Computed values

a-SiO$_{2}$ (4.1 OH/nm²), HfCl4 adsorbed on a full inhibitor layer of benzoic acid (bound by PhCOOH + OH* → C7H5O2* + H2O; 3.4 per nm²), 1.45 nm² cell; rev-vdW-DF2//r2SCAN+rVV10 (remark: not checked against measurements; one patch of a glass that a learned potential made; the slab has a lower form); non-dissociative adsorption energy (negative if bound) -0.77 eV
bare W(110), HfCl4 adsorbed on a full inhibitor layer of imidazole (bound by imidazole → C3H3N2* + ½ H2; 6.1 per nm²), 1.48 nm² cell; r2SCAN+rVV10 (remark: not checked against measurements); non-dissociative adsorption energy (negative if bound) -1.15 eV
monoclinic HfO$_{2}$(001) (aminated, bridging NH$_{2}$: 3.8 nm⁻², bridging OH: 3.8 nm⁻²), MoO2Cl2 adsorbed on a full inhibitor layer of aniline (bound by aniline + NH2* → C6H6N* + NH3; 3.8 per nm²), 1.06 nm² cell; optB88-vdW//r2SCAN+rVV10 (remark: not checked against measurements; the slab has a lower form); non-dissociative adsorption energy (negative if bound) -0.64 eV
clean Cu(111), triisobutylaluminium adsorbed on a full inhibitor layer of aniline (bound by aniline → C6H6N* + ½ H2; 5.4 per nm²), 1.48 nm² cell; r2SCAN+rVV10 (remark: not checked against measurements); non-dissociative adsorption energy (negative if bound) -0.67 eV
clean Mo(110), MoO2Cl2 adsorbed on a full inhibitor layer of tris(dimethylamino)(methyl)silane (bound by SiMe(NMe2)3 → SiC5H15N2* + C2H6N*; 1.3 per nm²), less one molecule per cell,, 1.54 nm² cell; r2SCAN+rVV10 (remark: not checked against measurements); non-dissociative adsorption energy (negative if bound) -5.32 eV
clean Pt(111), MoCl5 adsorbed on a full inhibitor layer of butanethiol (bound by BuSH → C4H9S* + ½ H2; 5.4 per nm²), less one molecule per cell,, 1.67 nm² cell; rev-vdW-DF2//r2SCAN+rVV10 (remark: not checked against measurements; the inhibitors move aside, over an unknown barrier); non-dissociative adsorption energy (negative if bound) -1.26 eV
TiN(111) with a full monolayer of O at the next-layer N lattice sites and 1/3 ML H bonded to O, tetrakis(dimethylamido)hafnium adsorbed on a full inhibitor layer of 3-hexyne (bound by hexyne + H* → C6H11*; 3.1 per nm²), less one molecule per cell,, 1.62 nm² cell; r2SCAN+rVV10 (remark: not checked against measurements); non-dissociative adsorption energy (negative if bound) -0.61 eV
a-MoO$_{3}$ surface (4.1 OH nm⁻²) representing the native oxide of molybdenum, bis(ethylbenzene)molybdenum adsorbed, 1.46 nm² cell; r2SCAN+rVV10 (remark: not checked against measurements; one patch of a glass that a learned potential made); non-dissociative adsorption energy (negative if bound) -2.71 eV
Si(100)(2×1) saturated with one OH/H pair per dimer (all OH on one side of the row), tetrakis(ethylmethylamido)hafnium adsorbed, 1.18 nm² cell; optB88-vdW//r2SCAN+rVV10 (remark: not checked against measurements; crowded by its periodic images); non-dissociative adsorption energy (negative if bound) -1.50 eV
bare (001) surface of tetragonal β-Mo$_{2}$N-type W$_{2}$N, bis(ethylcyclopentadienyl)ruthenium adsorbed on a full inhibitor layer of (dimethylamino)trimethylsilane (bound by SiMe3(NMe2) → SiC5H14N* + ½ H2; 2.0 per nm²), less one molecule per cell,, 1.46 nm² cell; rev-vdW-DF2//r2SCAN+rVV10 (remark: not checked against measurements; its electronic state is in doubt; the slab has a lower form); non-dissociative adsorption energy (negative if bound) -0.76 eV
clean Ru(0001), tetrakis(dimethylamido)hafnium adsorbed on a full inhibitor layer of p-toluidine (bound by toluidine → C7H8N* + ½ H2; 1.9 per nm²), 1.57 nm² cell; optB88-vdW//r2SCAN+rVV10 (remark: not checked against measurements); non-dissociative adsorption energy (negative if bound) -1.01 eV
clean NiAl(110), methoxo(methyl)bis(methylcyclopentadienyl)hafnium adsorbed, 0.92 nm² cell; RPBE//r2SCAN+rVV10 (remark: not checked against measurements); non-dissociative adsorption energy (negative if bound) 0.59 eV
amorphous WO3 with 4.1 OH per nm² (a model of tungsten's native oxide), MoCl5 adsorbed on a full inhibitor layer of trimethoxy(propyl)silane (bound by Si(nPr)(OMe)3 + H* → SiC5H13O2* + CH4O; 2.0 per nm²), less one molecule per cell,, 1.46 nm² cell; r2SCAN+rVV10 (remark: not checked against measurements; one patch of a glass that a learned potential made); non-dissociative adsorption energy (negative if bound) -0.95 eV
β-Si$_{3}$N$_{4}$(0001) with Cl and NH coverages of 6.0 and 6.0 nm⁻², MoCl5 adsorbed, 1.50 nm² cell; r2SCAN+rVV10 (remark: not checked against measurements); non-dissociative adsorption energy (negative if bound) -0.38 eV
a-Ta$_{2}$O$_{5}$ (4.7 OH/nm²), MoCl5 adsorbed on a full inhibitor layer of butanethiol (bound by BuSH + OH* → C4H9S* + H2O; 3.1 per nm²), less one molecule per cell,, 1.27 nm² cell; HSE06-D3(BJ)//r2SCAN+rVV10 (remark: not checked against measurements; one patch of a glass that a learned potential made; the slab has a lower form); non-dissociative adsorption energy (negative if bound) -1.61 eV
disordered RuO$_{2}$ on Ru(0001) with an OH density of 3.8 nm⁻² (ruthenium native-oxide model), bis(ethylcyclopentadienyl)ruthenium adsorbed on a full inhibitor layer of acetylacetone (enol) (bound by Hacac + OH* → C5H7O2* + H2O; 2.5 per nm²), 1.57 nm² cell; optB88-vdW//r2SCAN+rVV10 (remark: not checked against measurements; its electronic state is in doubt; one patch of a glass that a learned potential made); non-dissociative adsorption energy (negative if bound) -1.61 eV
clean c-TaN(100), distorted, pentakis(dimethylamido)tantalum adsorbed on a full inhibitor layer of aniline (bound by aniline → C6H6N* + ½ H2; 3.9 per nm²), 1.54 nm² cell; rev-vdW-DF2//r2SCAN+rVV10 (remark: not checked against measurements; its electronic state is in doubt; the ideal slab's distortion is peculiar to this cell); non-dissociative adsorption energy (negative if bound) -0.60 eV
hydroxylated rutile SnO$_{2}$(110), with 4.7 terminal OH and 4.7 bridging OH per nm², MoCl5 adsorbed on a full inhibitor layer of (dimethylamino)trimethylsilane (bound by SiMe3(NMe2) + H* → SiC3H9* + C2H7N; 2.3 per nm²), less one molecule per cell,, 1.29 nm² cell; r2SCAN+rVV10 (remark: not checked against measurements; sensitive to the slab's thickness); non-dissociative adsorption energy (negative if bound) -1.43 eV
AlN(0001), with NH2 on three in four of the top Al atoms and NH3 on the rest, carrying the product of N-H* + MoO2(acac)2 → N-MoO(OH)(acac)2*, H2 adsorbed, 1.00 nm² cell; r2SCAN+rVV10 (remark: not checked against measurements; the polar slab has an unscreened field; the precursor's own reaction is doubtful; the reference surface relaxed to a lower form); non-dissociative adsorption energy (negative if bound) -0.13 eV
4H-SiC(0001), with one H on each top Si atom, tetrakis(ethylmethylamido)hafnium adsorbed, 1.56 nm² cell; optB88-vdW//r2SCAN+rVV10 (remark: not checked against measurements; on the hexagonally stacked one of this polytype's two terraces); non-dissociative adsorption energy (negative if bound) -0.89 eV
clean Co(0001), dicarbonyl(cyclopentadienyl)cobalt adsorbed on a full inhibitor layer of aniline (bound by aniline → C6H6N* + ½ H2; 2.0 per nm²), less one molecule per cell,, 1.47 nm² cell; optB88-vdW//r2SCAN+rVV10 (remark: not checked against measurements); non-dissociative adsorption energy (negative if bound) -2.67 eV